First-principles data

Formula; Space group; Functional; Cell volume per atom [A^3/atom]
Ti₁₅In₆BiAs₂; Fmmm; PBEsol; 17.3
NaScS₂; R-3m; r²SCAN+rVV10; 19.8
CaIrO4; C2/c; PBEsol; 13.9
LaNi₄Si₂; I4/mcm; PBEsol; 13.7
PtPdTe₂Se₂; Pc; r²SCAN; 22.3
Mg₄As₂N; Fmmm; PET-OMAD-S (machine-learned potential); 16.9
Sr₂Cu₂SSeF₂; P4mm; HSE06; 17.8
KSrBi; P63/mmc; MACE-MPA-0 (machine-learned potential); 37.4
MgCd₂Te₃; Cc; r²SCAN; 34.7
Cu₈GaGe₂; Immm; HSE06; 13.2
Lu₃Sc₃Se₄S₄; P-1; MACE-MPA-0 (machine-learned potential); 22.8
Ba₂IrCuS₄O₂; C2/m; PBEsol; 18.6